Q: What does rev-vdW-DF2//r2SCAN+rVV10 give for the reaction [C4H9O3P]H* + MoF6 → [C4H9O3P]MoF5* + HF at a full inhibitor layer of butylphosphonic acid (bound by BuPO3H2 + OH* → PC4H10O3* + H2O; 3.4 per nm²), less one molecule per cell, on amorphous SiO$_{2}$ with 4.1×10¹⁴ OH/cm² (1.45 nm² periodic slab model) (remark: not checked against measurements; one patch of a glass that a learned potential made; the separated products may be too high; the slab has a lower form)?
A: The ΔE$_{rxn}$ (separated reactants → separated products) is 0.38 eV.

Task: estimate the PBEsol ΔSCF on r2SCAN+rVV10 geometries result for a surface Ga atom (bonded to 4 O, and to N of the adsorbate; 0.8 Å below the adsorbate-free surface's top heavy atom) beside intact adsorbed Zr(NMe2)4 on a-InGaZnO$_{4}$ with OH coverage of 6.9 nm⁻² (at a coverage of 0.86/nm²) (remark: its lab check passed, but had no case like this; one small patch, and a learned potential made the glass; the surface is metastable, as it has a lower form; at best metastable, as a reacted form is lower).
Answer: binding energy offset of the gallium 2p3/2 photoemission peak from the substrate's own peak 0.03 eV